DFT results

| compound | case | method | remark | standard-state reduction potential referenced to SHE [V] |
|---|---|---|---|---|
| aqueous half-reaction [Ru(NH3)6(H2O)]⁴⁺ + e⁻ ⇌ [Ru(NH3)6]³⁺ + H2O | - | LC-ωPBE-D3(BJ)/SMD//B3LYP-D4 with no outer waters and a literature proton hydration energy | the same calculation in ωB97M-V/SMD missed its lab check; the method's mean absolute error on like measurements is 0.44 V | 2.77 |
| aqueous half-reaction [WOF5(OH)]²⁻ + H⁺ + e⁻ ⇌ [WOF5]²⁻ + H2O | - | LC-ωPBE-D3(BJ)/SMD//B3LYP-D4 with no outer waters | the same calculation in ωB97M-V/SMD missed its lab check; the method's mean absolute error on like measurements is 0.44 V | 0.57 |
| 1−/2− redox pair of [NiF4(H2O)2] in aqueous solution | - | LC-ωPBE-D3(BJ)/SMD//B3LYP-D4 with no outer waters and a literature proton hydration energy | the same calculation in ωB97M-V/SMD missed its lab check; the method's mean absolute error on like measurements is 0.44 V; a species may have a lower form | 1.37 |
| the aqueous half-reaction [Sn(C6H4O2)(OH)3(H2O)]⁻ + 2 H⁺ + 2 e⁻ ⇌ [Sn(C6H4O2)(OH)]⁻ + 3 H2O | ligand, in any protonation state: catecholate | PBE0-D3(BJ)/SMD//B3LYP-D4 with no outer waters | the same calculation in ωB97M-V/SMD missed its lab check; the method's mean absolute error on like measurements is 0.38 V | 0.30 |
| the aqueous half-reaction [TiF6]²⁻ + e⁻ ⇌ [TiF6]³⁻ | - | r2SCAN-D4/SMD//B3LYP-D4 with no outer waters and a literature proton hydration energy | the same calculation in ωB97M-V/SMD missed its lab check; the method's mean absolute error on like measurements is 0.26 V | -2.33 |
| aqueous half-reaction [Cu(NH3)3(H2O)3]³⁺ + e⁻ ⇌ [Cu(NH3)3(H2O)2]²⁺ + H2O | - | LC-ωPBE-D3(BJ)/SMD//B3LYP-D4 with no outer waters and a literature proton hydration energy | the same calculation in ωB97M-V/SMD missed its lab check; the method's mean absolute error on like measurements is 0.44 V | 2.80 |